First-principles data

CdTaS2 (P63/mmc, no. 194) / r²SCAN, for the best-conducting or the mean polarisation / lowest plasmon resonance energy (max-conductivity or avg. polarization): 1.66 eV
Ba2NbO4 (I4/mmm, no. 139) / r²SCAN+rVV10, for the best-conducting or the mean polarisation / lowest plasmon resonance energy (max-conductivity or avg. polarization): 1.80 eV
Mg2HfAl5B4 (P-6m2, no. 187), wavelength: 532, thickness: 10 / PBEsol, for the best-conducting or the mean polarisation / lowest plasmon resonance energy (max-conductivity or avg. polarization): 7.33 eV
KBaTa2O6 (Fm-3m) / r²SCAN, for the best-conducting or the mean polarisation / lowest plasmon resonance energy (max-conductivity or avg. polarization): 1.90 eV